crystal; space group; case; theory; result
Mn2PtPdNi2; P4/mmm; at 4 GPa; DFT-r2SCAN; net magnetic moment μ 1.66 μB/atom
CdSn3Te4; R-3m; -; DFT-PBEsol; volume per atom 30.0 Å3/atom